Crystal, System, Theory, Remark, O K-edge absorption intensity at the top of peak 1 of 3 (as a cross section) [Mb], Oxygen K-edge photoabsorption cross section at peak 2 of 3 [Mb], O K-edge XANES peak cross-section (peak 3 of 3) [Mb]
non-crystalline InGaZnO₄, "O atom (neighbours Zn at 1.99 Å (which has 4 O), In at 2.15 Å (4 O), In at 2.18 Å (5 O), In at 2.34 Å (6 O); 1.94 Å from the defect) at an O vacancy (charge +2; the missing O was bonded to 2 In and 2 Zn; nearest metals Zn at 2.0 Å, In at 2.2 Å, In at 2.5 Å, Zn at 2.6 Å and Ga at 3.1 Å), 1 eV broadening, energy scale calibrated to ZnO's measured peak", r2SCAN with a full core hole, not checked against measurements; a learned potential made the glass; includes a lasting rearrangement of the glass, 1.15, 0.71, 0.36